Calculated properties

PBEsol+D3(BJ) run on trigonal Cd6S2Se3Te (space group P31m), (10-10) face, 19.3 Å film (remark: doubtful: it includes the strain energy of another functional's geometry) finished: γ_surf = 0.53 J m-2